We ran HSE06 on r²SCAN+rVV10 geometries on cubic zinc-blende Al₀.₇₅Sc₀.₂₅N with Ti substituted on 12.5% of the cation sites and 4.17% of the cation sites left vacant for charge compensation (cell and ions relaxed to zero stress, single Al₂₈Sc₁₂Ti₆N₄₈ SQS cell) (remark: not checked against measurements) and found that its E_VBM − E_VBM(wurtzite), aligned at the anions is 0.15 eV and its LUMO level relative to the wurtzite phase's LUMO, aligned at the anions is -0.42 eV.
When rock salt Al0.67Sc0.33N with compensating vacancies on 4.17% of the cation sites and compensating vacancies on 4.17% of the N sites (stress-free, one quasi-random Al30Sc16N46 cell) is calculated with HSE06 on r²SCAN+rVV10 geometries (remark: not checked against measurements), the E_VBM − E_VBM(wurtzite), aligned at the anions is 0.34 eV and the LUMO level relative to the wurtzite phase's LUMO, aligned at the anions is 0.07 eV.
When zinc blende AlN with Ca on 4.17% of the cation sites and Ta on 2.08% of the cation sites (stress-free, one quasi-random Al45Ca2TaN48 cell) is calculated with HSE06 on r²SCAN+rVV10 geometries (remark: not checked against measurements), the E_VBM − E_VBM(wurtzite), aligned at the anions is 0.56 eV and the LUMO level relative to the wurtzite phase's LUMO, aligned at the anions is -0.46 eV.
We ran HSE06 on r²SCAN+rVV10 geometries on zinc blende GaN co-doped with 25% Zn and 12.5% Nb on the cation sites (cell and ions relaxed to zero stress, single Ga₃₀Zn₁₂Nb₆N₄₈ SQS cell) (remark: not checked against measurements) and found that its E_VBM − E_VBM(wurtzite), aligned at the anions is -0.21 eV and its LUMO level relative to the wurtzite phase's LUMO, aligned at the anions is -0.20 eV.
When layered hexagonal GaN doped with 66.7 cat% Sc, held flat (cell and ions relaxed to zero stress, single Sc₃₂Ga₁₆N₄₈ SQS cell) is calculated with HSE06 on r²SCAN+rVV10 geometries (remark: not checked against measurements), the E_VBM − E_VBM(wurtzite), aligned at the anions is 0.13 eV and the LUMO level relative to the wurtzite phase's LUMO, aligned at the anions is -0.12 eV.
When zinc blende GaN co-doped with 12.5% Mg and 12.5% Si on the cation sites (cell and ions relaxed to zero stress, single Ga₃₆Mg₆Si₆N₄₈ SQS cell) is calculated with HSE06 on r²SCAN+rVV10 geometries (remark: not checked against measurements), the E_VBM − E_VBM(wurtzite), aligned at the anions is -0.29 eV and the LUMO level relative to the wurtzite phase's LUMO, aligned at the anions is -0.09 eV.
We ran HSE06 on r²SCAN+rVV10 geometries on zinc blende GaN co-doped with 16.7% Ca and 16.7% Ti on the cation sites (cell and ions relaxed to zero stress, single Ga₃₂Ca₈Ti₈N₄₈ SQS cell) (remark: not checked against measurements) and found that its E_VBM − E_VBM(wurtzite), aligned at the anions is -0.13 eV and its LUMO level relative to the wurtzite phase's LUMO, aligned at the anions is 0.01 eV.
We ran HSE06 on r²SCAN+rVV10 geometries on sphalerite-type Al₀.₆₇Sc₀.₃₃N with Gd occupying 12.5% of the cation sublattice (cell and ions relaxed to zero stress, single Al₂₆Sc₁₆Gd₆N₄₈ SQS cell) (remark: not checked against measurements; 4f levels left out) and found that its E_VBM − E_VBM(wurtzite), aligned at the anions is -0.02 eV and its LUMO level relative to the wurtzite phase's LUMO, aligned at the anions is -0.63 eV.
We ran HSE06 on r²SCAN+rVV10 geometries on AlN in the NaCl (B1) structure containing 4.17% boron on the metal sites (cell and ions relaxed to zero stress, single Al₄₆B₂N₄₈ SQS cell) (remark: not checked against measurements) and found that its E_VBM − E_VBM(wurtzite), aligned at the anions is 0.87 eV and its LUMO level relative to the wurtzite phase's LUMO, aligned at the anions is 0.04 eV.
We ran HSE06 on r²SCAN+rVV10 geometries on cation-deficient rocksalt GaN with 18.8% Si and 6.25% compensating vacancies on the cation sublattice (cell and ions relaxed to zero stress, single Ga₃₆Si₉N₄₈ SQS cell) (remark: not checked against measurements) and found that its E_VBM − E_VBM(wurtzite), aligned at the anions is -0.27 eV and its LUMO level relative to the wurtzite phase's LUMO, aligned at the anions is -0.81 eV.
When Zn/Mo co-substituted GaN in the layered hexagonal phase, kept flat, with cation-site fractions of 12.5% and 4.17%, respectively (cell and ions relaxed to zero stress, single Ga₄₀Zn₆Mo₂N₄₈ SQS cell) is calculated with HSE06 on r²SCAN+rVV10 geometries (remark: not checked against measurements), the E_VBM − E_VBM(wurtzite), aligned at the anions is 0.01 eV and the LUMO level relative to the wurtzite phase's LUMO, aligned at the anions is 0.26 eV.
We ran HSE06 on r²SCAN+rVV10 geometries on cation-deficient rocksalt AlN with 18.8% Hf and 6.25% compensating vacancies on the cation sublattice (cell and ions relaxed to zero stress, single Al₃₆Hf₉N₄₈ SQS cell) (remark: not checked against measurements) and found that its E_VBM − E_VBM(wurtzite), aligned at the anions is 0.02 eV and its LUMO level relative to the wurtzite phase's LUMO, aligned at the anions is -0.71 eV.
We ran HSE06 on r²SCAN+rVV10 geometries on layered hexagonal (held flat) Al0.83Sc0.17N with La on 16.7% of the cation sites (stress-free, one quasi-random Al32Sc8La8N48 cell) (remark: not checked against measurements) and found that its E_VBM − E_VBM(wurtzite), aligned at the anions is 0.50 eV and its LUMO level relative to the wurtzite phase's LUMO, aligned at the anions is -0.42 eV.
When Mg+Nb co-substituted rocksalt GaN (cation-site fractions: 8.33% Mg, 4.17% Nb) (cell and ions relaxed to zero stress, single Ga₄₂Mg₄Nb₂N₄₈ SQS cell) is calculated with HSE06 on r²SCAN+rVV10 geometries (remark: not checked against measurements), the E_VBM − E_VBM(wurtzite), aligned at the anions is 0.11 eV and the LUMO level relative to the wurtzite phase's LUMO, aligned at the anions is -0.66 eV.
When Al₀.₈₃Sc₀.₁₇N in the NaCl (B1) structure containing 16.7% gallium on the metal sites (cell and ions relaxed to zero stress, single Al₃₂Sc₈Ga₈N₄₈ SQS cell) is calculated with HSE06 on r²SCAN+rVV10 geometries (remark: not checked against measurements), the E_VBM − E_VBM(wurtzite), aligned at the anions is 0.90 eV and the LUMO level relative to the wurtzite phase's LUMO, aligned at the anions is -0.40 eV.
We ran HSE06 on r²SCAN+rVV10 geometries on rock salt AlN with Ca on 12.5% of the cation sites and Zr on 12.5% of the cation sites (stress-free, one quasi-random Al36Ca6Zr6N48 cell) (remark: not checked against measurements) and found that its E_VBM − E_VBM(wurtzite), aligned at the anions is -0.08 eV and its LUMO level relative to the wurtzite phase's LUMO, aligned at the anions is -0.11 eV.
When ZnO in the NaCl (B1) structure containing 50% magnesium on the metal sites (cell and ions relaxed to zero stress, single Zn₂₄Mg₂₄O₄₈ SQS cell) is calculated with HSE06 on r²SCAN+rVV10 geometries (remark: not checked against measurements), the E_VBM − E_VBM(wurtzite), aligned at the anions is 0.57 eV and the LUMO level relative to the wurtzite phase's LUMO, aligned at the anions is 0.80 eV.
We ran HSE06 on r²SCAN+rVV10 geometries on cubic zinc-blende GaN with Zr substituted on 12.5% of the cation sites and 4.17% of the cation sites left vacant for charge compensation (cell and ions relaxed to zero stress, single Ga₄₀Zr₆N₄₈ SQS cell) (remark: not checked against measurements) and found that its E_VBM − E_VBM(wurtzite), aligned at the anions is 0.07 eV and its LUMO level relative to the wurtzite phase's LUMO, aligned at the anions is -0.20 eV.
When layered hexagonal (held flat) AlN with Zn on 12.5% of the cation sites and compensating vacancies on 4.17% of the N sites (stress-free, one quasi-random Al42Zn6N46 cell) is calculated with HSE06 on r²SCAN+rVV10 geometries (remark: not checked against measurements), the E_VBM − E_VBM(wurtzite), aligned at the anions is 0.74 eV and the LUMO level relative to the wurtzite phase's LUMO, aligned at the anions is -0.12 eV.
We ran HSE06 on r²SCAN+rVV10 geometries on zinc blende AlN with Sc on 33.3% of the cation sites (stress-free, one quasi-random Al32Sc16N48 cell) (remark: not checked against measurements) and found that its E_VBM − E_VBM(wurtzite), aligned at the anions is -0.15 eV and its LUMO level relative to the wurtzite phase's LUMO, aligned at the anions is -0.64 eV.
We ran HSE06 on r²SCAN+rVV10 geometries on zinc blende AlN co-doped with 16.7% Li and 16.7% V on the cation sites (cell and ions relaxed to zero stress, single Al₃₂Li₈V₈N₄₈ SQS cell) (remark: not checked against measurements; an electronic state is unsure) and found that its E_VBM − E_VBM(wurtzite), aligned at the anions is -0.12 eV and its LUMO level relative to the wurtzite phase's LUMO, aligned at the anions is 0.04 eV.
We ran HSE06 on r²SCAN+rVV10 geometries on layered hexagonal Ga₀.₇₅Sc₀.₂₅N doped with 33.3 cat% Al, held flat (cell and ions relaxed to zero stress, single Ga₂₀Al₁₆Sc₁₂N₄₈ SQS cell) (remark: not checked against measurements) and found that its E_VBM − E_VBM(wurtzite), aligned at the anions is 1.04 eV and its LUMO level relative to the wurtzite phase's LUMO, aligned at the anions is 0.02 eV.
We ran HSE06 on r²SCAN+rVV10 geometries on zinc blende AlN with B on 25% of the cation sites (stress-free, one quasi-random Al36B12N48 cell) (remark: not checked against measurements) and found that its E_VBM − E_VBM(wurtzite), aligned at the anions is -0.15 eV and its LUMO level relative to the wurtzite phase's LUMO, aligned at the anions is -1.68 eV.
We ran HSE06 on r²SCAN+rVV10 geometries on zinc blende AlN with Ca on 16.7% of the cation sites and Si on 16.7% of the cation sites (stress-free, one quasi-random Al32Ca8Si8N48 cell) (remark: not checked against measurements) and found that its E_VBM − E_VBM(wurtzite), aligned at the anions is -0.15 eV and its LUMO level relative to the wurtzite phase's LUMO, aligned at the anions is -0.39 eV.